Calculated properties

Calculations on CH$_4$ on the fluorinated α-Al$_2$O$_3$ (1$\bar{1}$02) face with 8.2 on-top F and 8.2 bridging F per square nanometre (coverage 0.82 per nm², intact) with RPBE-D3//r²SCAN+rVV10 (remark: not checked against measurements; the surface is metastable, as it has a lower form) yield an adsorption energy (negative if bound) of -0.13 eV.
With optB88-vdW//rev-vdW-DF2, we obtain for Ru(Me-amd)2(CO)2 adsorbed on Ru(10-15) precovered with 23.6 B per nm² (1.69 nm² cell, Me-amd: N,N'-dimethylacetamidinate) (remark: the same calculation in rev-vdW-DF2 missed its lab check on clean surfaces; the search may have missed a lower arrangement of the layer) an adsorption energy E$_{ads}$ (negative = bound) of -3.72 eV.
Calculations on WCl$_5$ on unpassivated InP(110) (coverage 0.68 per nm², intact) with rev-vdW-DF2//r²SCAN+rVV10 (remark: the same calculation in r2SCAN+rVV10 missed its lab check) yield an adsorption energy (negative if bound) of -1.83 eV.
Calculations on the Rh(CH$_2$CHCH$_2$)(CO)$_2$/RhAl(110) adsorption system (Al/Rh-terminated, 4.0 Al(CH$_3$)/nm² preadsorbed) (1.01 nm² cell) with rev-vdW-DF2 (remark: this method missed its lab check on clean surfaces; an adsorbed state may be short-lived) yield an adsorption energy E$_{ads}$ (negative = bound) of -2.54 eV and a change in adsorption energy relative to the clean surface (positive = weaker binding) of 0.42 eV.
With optB88-vdW//rev-vdW-DF2, we obtain for AlH(CH3)2 adsorbed on Al-terminated Al3Ta(110) precovered with 8.6 CH3O per nm² (1.4 nm² cell) (remark: the same calculation in rev-vdW-DF2 missed its lab check on clean surfaces; the surface itself rearranges; the layer rearranges into a higher form than its reference, and a lower one may exist; an adsorbed state may be short-lived; the layer has a lower arrangement that the search missed) an adsorption energy E$_{ads}$ (negative = bound) of -0.89 eV.
Calculations on hexafluorobutadiene adsorbed on Ge(100)-(2×1), with one OH and one H on each dimer, and every OH on the same side of the row (coverage 0.78 per nm², intact) with ωB97M-V//r²SCAN+rVV10 (remark: not checked against measurements; at best metastable, as a reacted form is lower in r2SCAN+rVV10) yield an adsorption energy (negative if bound) of -0.43 eV.
Calculations on C6H6 adsorbed on Si/Ti-terminated Ti5Si3(0001) with rev-vdW-DF2 (remark: this method missed its lab check; the program warned about an electronic state) yield an adsorption energy E$_{ads}$ (negative = bound) of -1.93 eV and an E$_f$ (vs. CH$_4$(g), H$_2$(g)) of 4.43 eV.
Calculations on MoO$_2$Cl$_2$ on the hydrogen-terminated diamond (111) surface (one H per top-layer C atom) (coverage 1.14 per nm², intact) with r²SCAN+rVV10 (remark: not checked against measurements; the gap nearly closes, so it's sensitive to the cell and method) yield an adsorption energy (negative if bound) of -0.40 eV.
Calculations on SiH$_2$Cl$_2$ adsorbed on the Si-terminated (111) face of NiSi$_2$ after preadsorption of 5.2 CH$_2$CHCH$_2$ species per nm² (1.15 nm² cell) with optB88-vdW//rev-vdW-DF2 (remark: the same calculation in rev-vdW-DF2 missed its lab check on clean surfaces; the surface itself rearranges; the layer has a lower arrangement that the search missed; the search may have missed a lower arrangement of the layer) yield an adsorption energy E$_{ads}$ (negative = bound) of -0.52 eV and a change in adsorption energy relative to the clean surface (positive = weaker binding) of -0.08 eV.
Calculations on MoO2Cl2 adsorbed on bare TaC(100) (coverage 0.78 per nm², intact) with vdW-DF2 (remark: the same calculation in r2SCAN+rVV10 missed its lab check) yield an adsorption energy (negative if bound) of -4.30 eV.
With rev-vdW-DF2, we obtain for CH$_3$CH$_2$I on Rh(111) in the presence of preadsorbed EtCp (1.9 ligands/nm²) (1.57 nm² cell) (remark: this method missed its lab check on clean surfaces) an adsorption energy E$_{ads}$ (negative = bound) of -1.12 eV.
Calculations on Ir(MeCp)(cod) adsorbed on Ir(211) precovered with 5.5 H per nm² (1.82 nm² cell, cod: 1,5-cyclooctadiene) with RPBE//rev-vdW-DF2 (remark: the same calculation in rev-vdW-DF2 missed its lab check on clean surfaces; an adsorbate's ring lies on the surface, and has nearly left its metal) yield an adsorption energy E$_{ads}$ (negative = bound) of 0.15 eV.
With optB88-vdW//rev-vdW-DF2, we obtain for Si$_2$H$_6$* on Si-terminated TaSi$_2$(10$\bar{1}$2) precovered with 11.8 Si*/nm² (1.53 nm² cell) (remark: the same calculation in rev-vdW-DF2 missed its lab check on clean surfaces) an adsorption energy E$_{ads}$ (negative = bound) of -0.56 eV.
Calculations on NH$_3$ on Br-precovered Mo(321) (7.2 Br/nm²) (1.11 nm² cell) with r²SCAN+rVV10//rev-vdW-DF2 (remark: the same calculation in rev-vdW-DF2 missed its lab check on clean surfaces) yield an adsorption energy E$_{ads}$ (negative = bound) of -1.21 eV and a change in adsorption energy relative to the clean surface (positive = weaker binding) of 0.08 eV.
Calculations on RuCp2 adsorbed on hydroxylated monoclinic ZrO2(001), with 7.5 bridging OH per nm² (coverage 0.93 per nm², intact) with rev-vdW-DF2//r²SCAN+rVV10 (remark: not checked against measurements) yield an adsorption energy (negative if bound) of -0.59 eV.
Calculations on GaMe3 adsorbed on GaAs(100)-(2×2), ending in As dimers with one H each (coverage 0.78 per nm², intact) with r²SCAN+rVV10 (remark: not checked against measurements) yield an adsorption energy (negative if bound) of -0.79 eV.
With RPBE//rev-vdW-DF2, we obtain for CH$_3$NCH$_2$ on the Si-terminated (110) surface of Mo$_5$Si$_3$ (remark: the same calculation in rev-vdW-DF2 missed its lab check) an adsorption energy E$_{ads}$ (negative = bound) of -1.19 eV and a formation energy w.r.t. CH$_4$(g) + NH$_3$(g) + H$_2$(g) of 2.13 eV.
With r²SCAN+rVV10, we obtain for trisilylamine adsorbed on bare bixbyite Y2O3(111) (coverage 0.52 per nm², intact) (remark: not checked against measurements; at best metastable, as a reacted form is lower in r2SCAN+rVV10) an adsorption energy (negative if bound) of -2.04 eV.
With optB88-vdW//rev-vdW-DF2, we obtain for SiH$_4$ adsorbed on the Ni/Si-terminated (111) surface of NiSi precovered with 1.9 Me-amd per nm² (1.54 nm² cell, Me-amd: N,N'-dimethylacetamidinate) (remark: the same calculation in rev-vdW-DF2 missed its lab check on clean surfaces; an adsorbed state may be short-lived; the search may have missed a lower arrangement of the layer) an adsorption energy E$_{ads}$ (negative = bound) of -0.37 eV.
Calculations on Al(CH3)2Cl adsorbed on Al-terminated RuAl(100) precovered with 2.5 acac per nm² (1.61 nm² cell, acac: acetylacetonate) with optB88-vdW//rev-vdW-DF2 (remark: the same calculation in rev-vdW-DF2 missed its lab check on clean surfaces) yield an adsorption energy E$_{ads}$ (negative = bound) of -2.05 eV.
Calculations on Ti(NMe2)4 adsorbed on hydroxylated rutile SnO2(110), with 4.7 terminal OH and 4.7 bridging OH per nm² (coverage 0.78 per nm², intact) with HSE06-D3//r²SCAN+rVV10 (remark: not checked against measurements; the gap nearly closes, so it's sensitive to the cell and method; depends on the slab's thickness; at best metastable, as a reacted form is lower in r2SCAN+rVV10) yield an adsorption energy (negative if bound) of -0.91 eV.
Calculations on AlCl adsorbed on Al/Cu-terminated θ-CuAl$_2$(101) with optB88-vdW//rev-vdW-DF2 (remark: the same calculation in rev-vdW-DF2 missed its lab check) yield an adsorption energy E$_{ads}$ (negative = bound) of -1.80 eV and a formation energy with Al(s), HCl(g) and H$_2$(g) as reference states of -1.60 eV.
With ωB97M-V//r²SCAN+rVV10, we obtain for ruthenocene adsorbed on clean GaSb(110) (coverage 0.63 per nm², intact) (remark: the same calculation in r2SCAN+rVV10 missed its lab check) an adsorption energy (negative if bound) of -0.78 eV.
Calculations on Al(CH3)2Cl adsorbed on Al/Sc-terminated Al3Sc(111) precovered with 7.7 Br per nm² (1.16 nm² cell) with RPBE//rev-vdW-DF2 (remark: the same calculation in rev-vdW-DF2 missed its lab check on clean surfaces) yield an adsorption energy E$_{ads}$ (negative = bound) of 0.17 eV.
With HSE06-D3//r²SCAN+rVV10, we obtain for SiMe3(NMe2) adsorbed on GaN(10-10), with one F on each top Ga and one H on each top N (coverage 1.01 per nm², intact) (remark: not checked against measurements) an adsorption energy (negative if bound) of -0.75 eV.
Calculations on MoO$_2$Cl$_2$ on the Si-terminated tetragonal MoSi$_2$(112) surface at an initial Cl coverage of 4.8 atoms/nm² (1.24 nm² cell) with optB88-vdW//rev-vdW-DF2 (remark: the same calculation in rev-vdW-DF2 missed its lab check on clean surfaces; the surface itself rearranges; the layer rearranges into a higher form than its reference, and a lower one may exist) yield an adsorption energy E$_{ads}$ (negative = bound) of -2.20 eV.
With RPBE-D3//r²SCAN+rVV10, we obtain for hexafluorobutadiene adsorbed on amorphous HfO2 with 6.7 F per nm² (coverage 0.84 per nm², intact) (remark: not checked against measurements; one small patch, and a learned potential made the glass; the surface is metastable, as it has a lower form) an adsorption energy (negative if bound) of -0.40 eV.
With ωB97M-V//r²SCAN+rVV10, we obtain for ZnEt2 adsorbed on hydroxylated MgO(111), with 13.1 bridging OH per nm² (coverage 1.09 per nm², intact) (remark: not checked against measurements) an adsorption energy (negative if bound) of -0.74 eV.
With rev-vdW-DF2//r²SCAN+rVV10, we obtain for SiH$_2$I$_2$ adsorbed on bare hexagonal La$_2$O$_3$(0001) (coverage 0.83 per nm², intact) (remark: not checked against measurements; at best metastable, as a reacted form is lower in r2SCAN+rVV10) an adsorption energy (negative if bound) of -1.14 eV.
Calculations on adsorbed SiH$_3$N(CH$_3$)$_2$ on the mixed Co/Si-terminated (100) surface of CoSi with an ethylcyclopentadienyl (EtCp) precoverage of 1.9 per nm² (1.56 nm² cell) with rev-vdW-DF2 (remark: this method missed its lab check on clean surfaces; an adsorbed state may be short-lived; it may split as it lands) yield an adsorption energy E$_{ads}$ (negative = bound) of -1.42 eV.
Calculations on WCl$_5$ on the OH/H-terminated Si$_{0.5}$Ge$_{0.5}$(100) surface (OH on each dimer's Si, H on its Ge, on alternate sides of the row) (coverage 0.82 per nm², intact) with HSE06-D3//r²SCAN+rVV10 (remark: not checked against measurements; the gap nearly closes, so it's sensitive to the cell and method; one random arrangement of the alloy) yield an adsorption energy (negative if bound) of -1.51 eV.
Calculations on the CoCl$_2$/CoAl(110) adsorption system (Al/Co-terminated, 6.6 CH$_3$/nm² preadsorbed) (0.91 nm² cell) with rev-vdW-DF2 (remark: this method missed its lab check on clean surfaces; the layer rearranges into a higher form than its reference, and a lower one may exist) yield an adsorption energy E$_{ads}$ (negative = bound) of -2.12 eV.